Within r²SCAN, LaAg(SeO4)2 (P-3m1) is found to have a mean Bader basin volume (Ag) of 19.5 Å³, a mean Bader basin volume (La) of 19.7 Å³, a mean Bader basin volume (Se) of 8.1 Å³ and a mean Bader basin volume (O) of 17.0 Å³.

CrMnFeSi (F-43m) was studied in r²SCAN, where its colour CIELAB (L*) equals 81, its colour CIELAB (a*) equals 4, its colour CIELAB (b*) equals -4 and its colour CIELAB (C*) equals 5.

Y2Ni2In (P4/mbm) was studied in r²SCAN, where its field gradient Vzz (In) equals 9.14 ×10²¹ V/m², its field gradient's asymmetry (In) equals 0.00, its quadrupole coupling size (In) equals 171 MHz and its highest NQR line (In) equals 28.4 MHz.

CsMnAs (P4/nmm) was studied in r²SCAN+rVV10, where its electron mass (in the ab plane) equals 0.49 m_e and its electron mass (along c) equals 1.2 m_e.